At the PET-OMat-S (machine-learned potential) level, RhIrMoAl in Pmmm shows a formation energy per atom of -0.3 eV atom⁻¹. At the PBEsol level, LuAuP2 in P4/nmm shows a formation energy per atom of -0.7 eV atom⁻¹. According to HSE06, NaNbO3 in P4mm (+1.8% shear strain between [001] and [110]) has a mean nearest-neighbour (NN) spacing of 1.997 Å, a shortest bond length from O to its first coordination sphere of 1.824 Å and a maximum first-shell bond length around oxygen of 2.012 Å. At the SCAN level, C10H24N2NiO6 in C2 (at a pressure of 1 GPa) shows a highest spin magnetic moment among all atomic sites of 1.679 μ_B.